orthorhombic SrMn2O3 (space group No. 65)
functional: DFT (PBE)
volume: 14.0 Å³ per atom

Ti5Al2C3 MAX phase, under biaxial strain of +3% in the (0001) plane
functional: DFT-LDA
remark: doubtful
energy relative to the unstrained cell: 27.01 meV/atom

tetragonal Li2CdSiTe4 (space group No. 82)
functional: DFT (PBE)
hole mass (harmonic mean over directions): 0.435 m_e
shear modulus (Hill average): 10.95 GPa
Young's modulus (Hill average): 28.73 GPa
elastic constant C11: 35.43 GPa
elastic constant C12: 17.73 GPa

monoclinic ordered Si1.5Ge1.5N4 (space group No. 6), -2.25% biaxial (001) strain at constant perpendicular cell length
functional: PBE0@PBE
theoretical smallest direct gap: 6.028 eV

orthorhombic ordered Hf0.5Ti0.5O2 (space group No. 47), +6.75% [100]/[010] shear strain
functional: PET-MAD-S 1.6 (machine-learned potential)
energy relative to the unstrained cell: 18.72 meV/atom
shear stress: 7.722 GPa

HfZrGe2O8 (space group I-4), +1.5% biaxial strain in the (100) plane
functional: DFT (PBEsol)
remark: doubtful
hole mass (harmonic mean over directions): 1.275 m_e

trigonal CdZnSeTe (space group No. 156)
functional: HSE06 hybrid DFT
theoretical smallest direct gap: 1.515 eV

tetragonal FePtNi6 (space group No. 123), +3% strain along the [100] axis, no transverse cell relaxation
functional: DFT (PBEsol)
net magnetic moment: 0.84 μB per atom